Computed values

Ti [P63/mmc], Ag migration by the interstitial mechanism
functional: r2SCAN
transition-state silver magnetic moment: 0.0 Bohr magnetons
transition-state relaxation volume: 20.1 Å³
shortest Ag-Ti interatomic distance at the saddle point: 2.52 Å

nickel [Fm-3m], silver as a solute on the (111) face, Ag adatom bound to the {100}-microfaceted (A) step of unreconstructed (557), terrace width 12.0 Å, Ag spacing 7.3 Å along the step
functional: r2SCAN+rVV10 on rescaled PBEsol geometries
magnetic moment on the Ag atom: 0.0 Bohr magnetons